DFT results

| Formula | Symmetry | Theory | on-site magnetic moment m_Mn [Bohr magnetons] |
|---|---|---|---|
| MnPd₇As₂Te₂ | I4/mmm, #139 | r²SCAN | 4.22 |